{"compound": "URh5Zn2", "space_group": "I4/mmm", "method": "DFT-r2SCAN", "mean Bader charge (U) [e]": 1.47, "mean Bader charge (Rh) [e]": -0.46, "mean Bader charge (Zn) [e]": 0.41}
{"compound": "CH5N3", "space_group": "P212121", "method": "r2SCAN+rVV10", "mean Bader charge (C) [e]": 1.71, "mean Bader charge (H) [e]": 0.49, "mean Bader charge (N) [e]": -1.38}